Relaxed structures from a DFT study of Zn substituting for Al at the Σ3 (111)[1-10] symmetric tilt grain boundary in CsCl-type RuAl

They can include metastable forms and reference structures, such as a clean host or a free molecule. Learned potentials proposed many of the starting structures, and made any amorphous part.

A bicrystal and its third vector (Al55Ru56Zn), relaxed in r2SCAN:
112
Lattice="8.4373 0 0 4.2186 7.3069 0 0 0 24.9622" pbc="T T T"
Al 4.218 1.218 0
Al 8.438 1.218 0
Al 6.328 4.871 0
Al 10.547 4.871 0
Ru 2.109 0 1.161
Ru 6.328 0 1.16
Ru 4.219 3.653 1.161
Ru 8.437 3.653 1.161
Al 2.109 2.436 1.96
Al 6.328 2.435 1.959
Al 4.218 6.089 1.959
Al 8.438 6.089 1.959
Ru 4.218 1.218 2.609
Ru 8.438 1.218 2.61
Ru 6.328 4.871 2.609
Ru 10.547 4.871 2.61
Al 2.11 0 3.753
Al 6.328 0 3.753
Al 4.219 3.654 3.753
Al 8.438 3.654 3.753
Ru 2.11 2.436 4.489
Ru 6.328 2.436 4.488
Ru 4.219 6.089 4.488
Ru 8.438 6.089 4.488
Al 4.219 1.218 5.362
Al 8.438 1.218 5.362
Al 6.329 4.872 5.363
Al 10.547 4.872 5.362
Ru 2.11 0 6.24
Ru 6.328 0 6.24
Ru 4.22 3.654 6.24
Ru 8.437 3.654 6.24
Al 2.11 2.436 7.123
Al 6.329 2.437 7.12
Al 4.219 6.09 7.121
Al 8.438 6.09 7.12
Ru 4.221 1.217 7.99
Ru 8.436 1.218 7.99
Ru 6.329 4.872 7.997
Ru 10.547 4.874 7.99
Al 2.11 0.001 8.728
Al 6.329 0.001 8.729
Al 4.219 3.654 8.728
Al 8.438 3.654 8.728
Ru 2.11 2.436 9.858
Ru 6.329 2.438 9.874
Ru 4.221 6.089 9.874
Ru 8.437 6.089 9.874
Al 4.217 1.22 10.519
Al 8.441 1.22 10.519
Al 6.329 4.872 10.54
Al 10.548 4.869 10.519
Ru 2.11 0.001 11.323
Ru 6.329 0.001 11.324
Ru 4.219 3.654 11.323
Ru 8.439 3.654 11.323
Zn 2.11 2.436 12.481
Al 6.328 2.446 12.481
Al 4.227 6.085 12.481
Al 8.429 6.085 12.481
Ru 2.109 0.001 13.639
Ru 6.327 0 13.639
Ru 4.218 3.654 13.639
Ru 8.437 3.654 13.639
Al 4.216 1.22 14.443
Al 8.44 1.22 14.443
Al 6.328 4.872 14.422
Al 10.546 4.869 14.443
Ru 2.109 2.436 15.104
Ru 6.328 2.437 15.088
Ru 4.22 6.089 15.088
Ru 8.436 6.089 15.088
Al 2.109 0.001 16.235
Al 6.328 0 16.234
Al 4.218 3.654 16.234
Al 8.438 3.654 16.234
Ru 4.22 1.217 16.973
Ru 8.435 1.217 16.973
Ru 6.328 4.872 16.965
Ru 10.546 4.874 16.973
Al 2.109 2.436 17.839
Al 6.328 2.436 17.842
Al 4.219 6.089 17.842
Al 8.437 6.089 17.842
Ru 2.109 -0.001 18.723
Ru 6.328 0 18.723
Ru 4.219 3.654 18.723
Ru 8.436 3.654 18.723
Al 4.218 1.218 19.6
Al 8.437 1.218 19.6
Al 6.328 4.871 19.599
Al 10.546 4.871 19.6
Ru 2.109 2.436 20.473
Ru 6.328 2.436 20.475
Ru 4.218 6.089 20.475
Ru 8.437 6.089 20.475
Al 2.109 0 21.209
Al 6.328 0 21.21
Al 4.218 3.654 21.209
Al 8.437 3.654 21.209
Ru 4.218 1.218 22.353
Ru 8.437 1.218 22.353
Ru 6.328 4.871 22.354
Ru 10.546 4.871 22.353
Al 2.109 2.436 23.003
Al 6.328 2.435 23.003
Al 4.218 6.089 23.003
Al 8.438 6.089 23.003
Ru 2.109 0 23.802
Ru 6.328 0 23.802
Ru 4.219 3.653 23.802
Ru 8.437 3.653 23.802

A bicrystal and its third vector (Al27Ru28Zn), relaxed in r2SCAN:
56
Lattice="4.2186 0 0.0001 0 7.3069 0.0001 0.0007 0.0002 24.9486" pbc="T T T"
Al 0 1.221 0.001
Al 2.11 4.873 0
Ru 2.11 0.002 1.159
Ru 0.001 3.655 1.16
Al 2.11 2.437 1.956
Al 0.001 6.092 1.955
Ru 0.001 1.22 2.61
Ru 2.11 4.873 2.609
Al 2.11 0.001 3.749
Al 0.001 3.655 3.75
Ru 2.11 2.437 4.487
Ru 0.001 6.09 4.486
Al 0.001 1.219 5.357
Al 2.11 4.873 5.359
Ru 2.11 0.001 6.235
Ru 0.001 3.656 6.236
Al 2.111 2.438 7.121
Al 0.001 6.09 7.119
Ru 0.001 1.217 7.981
Ru 2.11 4.875 7.989
Al 2.111 0.002 8.726
Al 0.001 3.655 8.725
Ru 2.111 2.438 9.852
Ru 0.001 6.09 9.87
Al 0.001 1.223 10.514
Al 2.111 4.869 10.534
Ru 2.111 0.001 11.32
Ru 0.001 3.656 11.32
Zn 2.11 2.441 12.475
Al 0.001 6.081 12.474
Ru 2.11 0.001 13.63
Ru 0.001 3.656 13.629
Al 0.001 1.223 14.435
Al 2.11 4.868 14.415
Ru 2.11 2.437 15.098
Ru 0.001 6.09 15.079
Al 2.11 0.002 16.224
Al 0.001 3.654 16.224
Ru 0.001 1.217 16.969
Ru 2.11 4.875 16.96
Al 2.11 2.437 17.828
Al 0.001 6.09 17.83
Ru 2.11 0 18.714
Ru 0.001 3.655 18.713
Al 0.001 1.219 19.592
Al 2.11 4.872 19.59
Ru 2.11 2.436 20.462
Ru 0.001 6.089 20.463
Al 2.11 0.001 21.2
Al 0.001 3.654 21.2
Ru 0.001 1.219 22.34
Ru 2.11 4.873 22.34
Al 2.11 2.437 22.994
Al 0.001 6.091 22.994
Ru 2.111 0.002 23.79
Ru 0.001 3.655 23.79

A bicrystal and its third vector (Al13Ru14Zn), relaxed in r2SCAN:
28
Lattice="4.2186 0 0 2.1093 3.6535 0.0001 -0.0002 0.0009 24.9584" pbc="T T T"
Al 4.217 1.221 0.001
Ru 2.107 0.003 1.161
Al 2.107 2.439 1.958
Ru 4.217 1.221 2.613
Al 2.108 0.003 3.751
Ru 2.108 2.438 4.49
Al 4.217 1.22 5.36
Ru 2.108 0.002 6.238
Al 2.108 2.438 7.124
Ru 4.218 1.22 7.983
Al 2.108 0.002 8.729
Ru 2.108 2.437 9.856
Al 4.218 1.22 10.532
Ru 2.108 0.002 11.328
Zn 2.108 2.438 12.481
Ru 2.107 0.003 13.632
Al 4.217 1.221 14.429
Ru 2.107 2.439 15.105
Al 2.107 0.004 16.232
Ru 4.217 1.221 16.977
Al 2.107 2.439 17.836
Ru 2.108 0.004 18.723
Al 4.217 1.222 19.6
Ru 2.108 2.439 20.47
Al 2.108 0.004 21.21
Ru 4.218 1.222 22.347
Al 2.108 2.44 23.002
Ru 2.108 0.004 23.8
